1. Ir8Pd (space group I4/mmm): PET-MAD-S 1.6 (machine-learned potential) (remark: without LO-TO splitting) highest Γ-point phonon frequency 192 cm^-1
2. monoclinic SnGeSe₄ (space group C2/c, No. 15): rVV10 (remark: doubtful: it relaxed to a cell whose proportions differ from the given one's by over 8%; without LO-TO splitting) highest Γ-point phonon frequency 239 cm^-1
3. BaTiV2O8 (space group C2/m): MACE-MPA-0 (machine-learned potential) (remark: without LO-TO splitting) highest Γ-point phonon frequency 928 cm^-1
4. Hf5Bi4 (space group I4/m): PET-OMat-S (machine-learned potential) (remark: without LO-TO splitting) highest Γ-point phonon frequency 146 cm^-1
5. orthorhombic Ti₃MoRh (space group Cmcm, No. 63): PET-MAD-S 1.6 (machine-learned potential) (remark: without LO-TO splitting) highest Γ-point phonon frequency 297 cm^-1
6. InAl2PSb2 (space group P3m1): DFT (LDA) (remark: without LO-TO splitting) highest Γ-point phonon frequency 346 cm^-1
7. orthorhombic Ta₆W₅Mo (space group Immm, No. 71): DFT (PBEsol) (remark: without LO-TO splitting) highest Γ-point phonon frequency 224 cm^-1
8. tetragonal Cu₈Al (space group I4/mmm, No. 139): DFT (PBEsol) (remark: without LO-TO splitting) highest Γ-point phonon frequency 304 cm^-1